{"formula": "TaNbVO6", "sg": "Cm", "case": "spins 120° spiral", "xc": "hybrid DFT (HSE06)", "remark": "doubtful: the k-mesh, or the interpolation on it, may be too coarse", "energy relative to the parallel start [meV per V atom]": 1.908}